DFT results

Within DFT-PBEsol, a sheet of BiSbTe3 is found to have an electron affinity (EA) of 4.56 eV.
A sheet of BSb was studied in r²SCAN+D3(BJ), where its electron affinity (EA) equals 4.21 eV.
Within r²SCAN+rVV10, a sheet of W2MoS5Se (remark: doubtful) is found to have an electron affinity (EA) of 3.94 eV.
Within HSE06@PBE, a 2D slab of ClGe4H4N (remark: doubtful) is found to have an electron affinity (EA) of 2.98 eV.
A 2D slab of indium monosulfide (on the lattice of InSe) was studied in PBE+D3(BJ), where its electron affinity (EA) equals 5.17 eV.
A 2D slab of germanium monoxide was studied in MS2, where its electron affinity (EA) equals 3.47 eV.
Within hybrid DFT (HSE06), a 2D slab of SbTe6Y3 (remark: doubtful) is found to have an electron affinity (EA) of 4.70 eV.
A sheet of Ti2S3Se was studied in r²SCAN+SOC, where its electron affinity (EA) equals 5.67 eV.